Simulation summary

crystal  system  method  remark  result
Cu substituting for S in free-standing monolayer 2H-MoS$_{2}$  -  HSE06  such sites, shapes and spins missed their lab check  net spin polarization N_↑ − N_↓ in the -1 charge state 2 Bohr magnetons; d$_{NN}$(Cu–Mo), q = -1 2.62 Å; Bader net charge on copper in charge state -1 0.13 e
loss of one I atom from adsorbed SiBr$_{2}$I to the surface, forming SiBr$_{2}$* and I*, on Si-terminated MoSi$_{2}$(112) in the tetragonal phase  -  RPBE//rev-vdW-DF2  the saddle is mainly another motion than the bond's breaking  forward barrier E$_{a}$,fwd, referenced to the adsorbed reactant 0.36 eV
an isolated pair of neutral Ar and Ru atoms  lowest electronic state found, positive if the Ru end is positive  scalar-relativistic r2SCAN  -  μ(R = 3.25 Å) -0.74 D
gas-phase reaction TaO(OiPr)3 → Ta(O)H(OiPr)2 + Me2CO  -  transition-state theory on r2SCAN-D4//PBE0-D3(BJ)  not checked against measurements; the saddle lies below the separated products  log10[k∞(200 °C)/s⁻¹] -6.2; log10[k∞(300 °C)/s⁻¹] -2.6; log10[k∞(400 °C)/s⁻¹] -0.1
cubic Laves phase Be$_{2}$Nb  r2SCAN structure  HSE06  -  ballistic-limit conductance per cross-sectional area, current crossing the (001) plane 0.377 ×10¹⁵ S/m²; ballistic-limit conductance per cross-sectional area, current crossing the (110) plane 0.386 ×10¹⁵ S/m²; ballistic-limit conductance per cross-sectional area, current crossing the (111) plane 0.377 ×10¹⁵ S/m²
interstitial O in a-InGaZnO$_{4}$ at a reduced density of 5.24 g/cm³  at a site where it rests at charge 0 as a peroxide ion, with O bonded to Ga at 1.93 Å, In at 2.14 Å, and O bonded to In at 2.24 Å, Zn at 2.31 Å, In at 2.31 Å, Fermi level at the conduction band minimum, against ½O2  HSE06  a learned potential made the glass; not checked against measurements, and a related check on crystals missed; one site in one model  E^f (q = 0) 1.01 eV; E^f (q = -2) -0.50 eV
N in place of O at the head-to-tail 90° domain wall on (011) in polar orthorhombic (Pca21) HfO2  a twin that exchanges b and c, by the operation (a,c,b), charge -1, defect at (0.25, 0.75, 0.75) of the non-polar parent's cell, 3-fold O site, one defect per 74 Å² of wall, wall moving with oxygen staying in its cation tetrahedron  LDA on r2SCAN+rVV10 geometries  not checked against measurements; the periodic cell distorts the wall's potential step; the wall slides freely from some places; uncorrected for its images' field, which can attract the wall  highest overall energy barrier for domain-wall motion past the defect in the easier direction 0.230 eV; highest overall energy barrier for domain-wall motion past the defect in the harder direction 0.270 eV
N-substituted m-phase ZrO$_{2}$ (P21/c) with an anion-site N fraction of 6.25% and a compensating O-vacancy fraction of 3.12%  stress-free, Zr32O58N4 cell  HSE06  -  ε$_{r}$^S (static, mean) 19.3; lowest principal static dielectric constant at constant strain 17.1; intermediate principal clamped static permittivity ε^S 20.0; largest principal static relative permittivity ε^S 20.8
Si dangling bond backed by two C and one N near the nitrided SiO$_{2}$/4H-SiC(11-20) interface  0.6 Å into the 4H-SiC from interface 1, total charge +1, reaction: Si-H + H in a bond of the channel → bare Si + H2  HSE06  one path at one site in one model; the bonds that change differ from those named; this method missed its lab check  energy of the initial state relative to the neutral dangling bond alone, H2 in the gas and a hole at the valence edge of 4H-SiC -1.37 eV; energy of the transition state relative to the neutral dangling bond alone, H2 in the gas and a hole at the valence edge of 4H-SiC -0.55 eV; energy of the final state relative to the neutral dangling bond alone, H2 in the gas and a hole at the valence edge of 4H-SiC -1.55 eV
α-quartz SiO2(10-10) with 7.6 vicinal silanols per nm²  reaction O-H* + SiMe3(NMe2) → O-SiMe3* + HNMe2 (first ligand exchange), 1.31 nm² cell  RPBE//r2SCAN+rVV10  r2SCAN+rVV10 missed its lab check on barriers; a barrierless path may exist; a higher saddle may lie on the way; a lower path may exist; other bonds change too; the saddle covers only a later part of the step  reverse barrier from the adsorbed products 1.92 eV; overall activation energy, largest rise from any state to a later one, with desorption included 1.43 eV
diamond cubic silicon  Cr substitutional, charge -1, spin 3/2, about C3v symmetry, nucleus: Si with 4 Si at 2.33 to 2.36 Å, 4.01 Å from the atom with the most spin, mean of 3 alike  PBEsol on HSE06 geometries  -  N↑ − N↓ in the atom's Voronoi cell 0.010 electrons
Te_S in free-standing monolayer 1T-ZrS$_{2}$  -  HSE06  one charge is never the lowest in HSE06 (negative U); such values missed their lab check  trap level E$_{t}$ − E$_{v}$ (+/2+) 0.49 eV; trap depth E$_{c}$ − E$_{t}$ (+/2+) 1.57 eV; absolute (+2/+1) transition level (vacuum level = 0) -6.62 eV; trap level E$_{t}$ − E$_{v}$ (0/+) 0.25 eV; trap depth E$_{c}$ − E$_{t}$ (0/+) 1.80 eV; absolute (+1/0) transition level (vacuum level = 0) -6.85 eV